First-principles data

reaction RuO(dmbd)* → RuO* + dmbd* on Ru(10-15), dmbd: 2,3-dimethylbutadiene by r²SCAN+rVV10//rev-vdW-DF2 (remark: the same calculation in rev-vdW-DF2 missed its lab check) => E$_{TS}$ − E$_{IS}$, with the adsorbed reactant as initial state 0.29 eV
the reaction Al(MeCp)(CH3)* → Al(MeCp)* + CH3* on Al/Sc-terminated Al3Sc(111) by RPBE//rev-vdW-DF2 => E$_{TS}$ − E$_{IS}$, with the adsorbed reactant as initial state 0.55 eV
the reaction SiH2F* → SiHF* + H* on Si-terminated tetragonal MoSi2(112) by rev-vdW-DF2 (remark: this method missed its lab check; the path may rise further; only an estimate, as no saddle converged) => E$_{TS}$ − E$_{IS}$, with the adsorbed reactant as initial state 0.51 eV
elementary step SiH_ad → H_ad + Si_ad on the Rh(111) surface in the presence of 7.0 coadsorbed SiCl per nm², in-plane cell area 1.01 nm² by optB88-vdW//rev-vdW-DF2 (remark: the same calculation in rev-vdW-DF2 missed its lab check on clean surfaces' barriers; the barrier may be too high, as the path starts above the reactants' lowest state; the layer rearranges into a higher form than its reference, and a lower one may exist) => E$_{TS}$ − E$_{IS}$, with the adsorbed reactant as initial state 0.98 eV, reverse barrier referenced to the products adsorbed separately 0.85 eV
reaction Si(CH3)2(N(CH3)2)* → N(CH3)2* + Si(CH3)2* on Mo(110) by RPBE//rev-vdW-DF2 => E$_{TS}$ − E$_{IS}$, with the adsorbed reactant as initial state 0.70 eV
reaction C6H6* → cyclo[CCHCHCHCHCH]* + H* on Si-terminated Mo3Si(110) by RPBE//rev-vdW-DF2 (remark: the reactant is unbound in this method, so this means little) => E$_{TS}$ − E$_{IS}$, with the adsorbed reactant as initial state 1.06 eV
reaction Ir(CH2CHCHCH2)(Cp)* → Ir(Cp)* + CH2CHCHCH2* on Ir(211) by rev-vdW-DF2 (remark: this method missed its lab check) => E$_{TS}$ − E$_{IS}$, with the adsorbed reactant as initial state 0.16 eV, E$_{TS}$ relative to the gas-phase reactant -4.30 eV
the reaction CH2CNCH2* → CH2N* + CH2C* on Al/Rh-terminated RhAl(110) by optB88-vdW//rev-vdW-DF2 (remark: the same calculation in rev-vdW-DF2 missed its lab check) => E$_{TS}$ − E$_{IS}$, with the adsorbed reactant as initial state 1.08 eV